First-principles data

## Ba₂ZrTiN₄ (barium zirconium titanium nitride) (I4̄)
r²SCAN results
m_h* (harmonic average over directions): 0.804 m₀

## MgCaZn₃Te₅ (magnesium calcium zinc telluride) (Imm2)
SG4 results
m_h* (harmonic average over directions): 0.712 m₀

## Al₂BiGaIn₃P₅ (Cm)
HSE06 results
m_h* (harmonic average over directions): 0.206 m₀
mixing energy relative to In₃Al₃P₅Bi and In₃Ga₃P₅Bi in the Cm structure: 1.091 meV per atom

## ClO₂PbSc (I4mm)
r²SCAN results
m_h* (harmonic average over directions): 1.337 m₀

## AgC₂CuN₂O₂ (C2/m)
r²SCAN+D3(BJ) results
m_h* (harmonic average over directions): 1.038 m₀
maximum zone-centre phonon frequency ω_max of the modelled cell: 2188 cm^-1

## Mg₂LiAlSe₄ (magnesium lithium aluminum selenide) (Cm)
GGA-PBEsol results
remark: doubtful
m_h* (harmonic average over directions): 0.787 m₀

## CdS₂Te₃Zn₄ (R3m)
OFR2 results
m_h* (harmonic average over directions): 0.246 m₀

## Ag2InGaBr4I4 (P1)
r²SCAN+D3(BJ)-ATM results
m_h* (harmonic average over directions): 1.479 m₀

## Nb₂MoO₈ (niobium molybdenum oxide) (P1)
EV93 results
m_h* (harmonic average over directions): 2.159 m₀

## intermetallic FrRb₂Ag₃Bi₂ (R3̄m)
GGA-PBEsol results
m_h* (harmonic average over directions): 0.502 m₀
polycrystalline shear modulus in the Voigt-Reuss-Hill approximation: 9.53 GPa
Hill-averaged Young's modulus: 24.36 GPa
elastic stiffness c11: 30.10 GPa
elastic stiffness c12: 11.99 GPa

## Bi4S4I3Cl (Cm)
PBEsol+D3(BJ) results
remark: doubtful
m_h* (harmonic average over directions): 1.210 m₀

## Hf₂S₃Se₃Ti (P3m1)
HLE16 results
m_h* (harmonic average over directions): 0.268 m₀

## CsLuO₈S₂ (P3̄m1)
EV93 results
remark: doubtful
m_h* (harmonic average over directions): 5.181 m₀

## MgHgS2 (P3m1)
r²SCAN results
m_h* (harmonic average over directions): 0.358 m₀

## PdS6F2 (C2/m)
HLE16 results
remark: doubtful
m_h* (harmonic average over directions): 2.255 m₀

## Ba₂MgF₆ (barium magnesium fluoride) (P3̄m1)
WC results
m_h* (harmonic average over directions): 1.620 m₀